DFT results

formula, symmetry, case, functional, remark, result
tetragonal MnRh5Se8, I-4m2, "Ir_Rh (4-fold site), 1 in 10", HSE06 hybrid DFT, doubtful, total spin magnetic moment of the cell 4 μ_B; largest on-site spin moment 4.164 μ_B
Ta2CrFe, Pm-3m, -, r2SCAN meta-GGA, "doubtful: the run may have ended in a false, metastable or unconverged electronic or spin state", net spin moment 0.2 Bohr magnetons per atom